First-principles data

Within PBE, the (010) surface plane of TiTaAl₄ (space group Amm2) (5.9 Å thick) is found to have a DOS within ~0.2 eV of EF of 0.640 states/eV per atom.

The (111) surface of Co (space group Fd-3m) (5.6 Å film) was studied in PBE, where its DOS within ~0.2 eV of EF equals 1.367 states/eV per atom, its near-EF spin polarization equals -72.73 % and its largest local magnetic moment (spin contribution) equals 1.856 μ_B.

The (010) surface plane of Ti₅C₂N₃ (space group Immm) (8.5 Å thick) was studied in PBE, where its DOS within ~0.2 eV of EF equals 0.303 states/eV per atom.

A (10-10) film of NaHg2 (about 14 Å thick, with In for the outermost Hg) was studied in revPBE, where its DOS within ~0.2 eV of EF equals 0.477 states/eV per atom.